triclinic PaNiCeS$_{4}$ [P-1]
functional: r2SCAN meta-GGA
hull distance: 47 meV/atom
atomisation energy per atom: 5.58 eV atom⁻¹
mass density: 6.22 g/cm^3
formation energy with SOC: -1.756 eV atom⁻¹

AgSeO3 [C2/m]
functional: r2SCAN+rVV10
remark: elastically unstable
elastic modulus c$_{44}$: -4.1 GPa
elastic modulus c$_{55}$: 16.1 GPa
elastic modulus c$_{66}$: 15.5 GPa
elastic modulus c$_{15}$: -1.8 GPa
elastic modulus c$_{25}$: 7.4 GPa
elastic modulus c$_{35}$: -4.1 GPa